First-principles data

When an O vacancy near the interface of SiO2 on Si0.75Ge0.25(001) strained to Si (3.0 Å into the amorphous SiO2 from interface 2, at a site bonded to 2 Si) is calculated with DFT-r2SCAN (remark: one site in one model; shallow levels aren't counted), the lowest-energy charge state over the entire Si<sub>0.75</sub>Ge<sub>0.25</sub> bandgap is 0.00 e.

We ran TASK on an O vacancy with added 2 H near the interface of HfO2/SiO2 on Si0.75Ge0.25(001) strained to Si (0.1 Å deep in amorphous SiO<sub>2</sub>, taking interface 1, its contact with the top (001) face of Si<sub>0.75</sub>Ge<sub>0.25</sub>, as the origin) (remark: one site in one model; shallow levels aren't counted) and found that its lowest-energy charge state over the entire Si<sub>0.75</sub>Ge<sub>0.25</sub> bandgap is 0.00 e.